Formula; Space group; Method; Remark; Result
ordered AlAs0.5Sb0.5; Pmn2_1; DFT-PBEsol; -; direction-averaged hole mass m_h (harmonic mean) 0.331 m0
brucite-type MnH2O2; -; DFT (LDA); not the ground state; "direction-averaged hole mass m_h (harmonic mean) 1.170 m0; G_H 35.38 GPa; Hill-averaged Young's modulus 90.94 GPa; elastic constant C11 150.4 GPa; elastic constant C12 68.26 GPa; elastic constant C13 34.76 GPa"